Computed values

Within v2-sregTM, BaPO3 (Fm-3m) is found to have an electron effective mass of 0.33 m_e.